Computed values

Calculations on an 8-layer stack of H-MoTe2 in AbA BcB CaC AbA BcB CaC AbA BcB stacking (sites lettered from the bottom, anions in capitals) with DFT (LDA) (remark: not checked against measurements) yield a cell parameter a (kept at the isolated-layer value) of 3.465 Å, a Δφ (electrostatic potential in vacuum, above minus below) of -489.3 mV and a 2D polarization Pz (+z upward, normal to the layers) of -4.332 pC/m. Calculations on R-stacked bilayer MoS2 sliding from the AbA BcB to the AbA CaC configuration (under a vertical pressure of 1 GPa, sites lettered from the bottom, anions in capitals) with optB86b-vdW (remark: not checked against measurements) yield a cell parameter a (kept at the isolated-layer value) of 3.161 Å, a change in electrostatic potential difference across the slab (vacuum above minus vacuum below) of 148.6 mV, a switchable 2D polarization (half the absolute change in out-of-plane dipole moment per unit area) of 0.658 pC/m, a 2D elastic tensor component C11 of one layer of 138.8 N/m and a 2D elastic tensor component C12 of one layer of 32.5 N/m.